DFT results

formula & space group & case & theory & DOS near E$_F$ (about ±0.2 eV) [states/eV per atom] \\
\hline
MgTaRu2 & Fm-3m & (110) surface, 6.6 Å film & HLE17 & 0.762 \\